First-principles data

rhombohedral Al2 Pt1 Sr1 (#166), (11-20) facet, slab thickness = 10.8 Å by DFT (LDA) (remark: doubtful) → density of states within about 0.2 eV of the Fermi level 0.753 states/eV per atom
Pd1 Ti2, thin film exposing the (101) face, thickness ~12 Å, Mg replacing the outermost Ti atoms by optPBE-vdW → density of states within about 0.2 eV of the Fermi level 0.883 states/eV per atom
In2Sb2Se3Te3 (P1), sheet, 1 layer by DFT (LDA) → density of states within about 0.2 eV of the Fermi level 0.364 states/eV per atom
monoclinic Ag7 Cu2 (#12), (100) facet, slab thickness = 8.6 Å by DFT-r2SCAN → density of states within about 0.2 eV of the Fermi level 0.264 states/eV per atom
rhombohedral Co5 Ni1 Ru1 (#160), (11-20) facet, slab thickness = 6.3 Å by DFT-PBEsol → density of states within about 0.2 eV of the Fermi level 1.303 states/eV per atom, spin polarisation near the Fermi level -49.73 %, largest spin moment on one atom 1.896 μB
Pt6Ag5 (C2/m), (100) surface, 7.4 Å film by vdW-DF-C09 → density of states within about 0.2 eV of the Fermi level 0.981 states/eV per atom
Hf2TiSe6 (P-31m), sheet, 2 layers by DFT (LDA) → density of states within about 0.2 eV of the Fermi level 0.183 states/eV per atom
orthorhombic Ni1 Sc1 Si3 (#65), (100) facet, slab thickness = 7.6 Å by DFT-HSE06 → density of states within about 0.2 eV of the Fermi level 0.307 states/eV per atom
tetragonal Ge2 Ta3 (#127), (100) facet, slab thickness = 10.2 Å by DFT-PBEsol → density of states within about 0.2 eV of the Fermi level 0.507 states/eV per atom
monoclinic Te4 V1 Zr2 (#12) by DFT-PBEsol → density of states within about 0.2 eV of the Fermi level 0.490 states/eV per atom, spin polarisation near the Fermi level 21.98 %, largest spin moment on one atom 1.961 μB
tetragonal Co1 Sn4 (#125), (100) facet, slab thickness = 6.2 Å by DFT (LDA) → density of states within about 0.2 eV of the Fermi level 0.576 states/eV per atom, spin polarisation near the Fermi level -26.04 %, largest spin moment on one atom 0.416 μB
Cu4ZnAl (C2/m) by EV93 → density of states within about 0.2 eV of the Fermi level 0.267 states/eV per atom
cubic Al2 Cr1 Ir1 (#225), (110) facet, slab thickness = 6.4 Å by DFT (LDA) → density of states within about 0.2 eV of the Fermi level 0.509 states/eV per atom, largest spin moment on one atom 3.161 μB
monoclinic As1 Sb5 Y6 (#12), (010) facet, slab thickness = 12.8 Å by DFT-r2SCAN → density of states within about 0.2 eV of the Fermi level 0.214 states/eV per atom
Ti2Ag (I4/mmm), (101) surface, 14.1 Å film by SG4 → density of states within about 0.2 eV of the Fermi level 0.995 states/eV per atom
tetragonal Au1 Ni1 Pt4 (#123), (101) facet, slab thickness = 10.7 Å by DFT-r2SCAN → density of states within about 0.2 eV of the Fermi level 0.846 states/eV per atom, spin polarisation near the Fermi level -15.60 %, largest spin moment on one atom 1.242 μB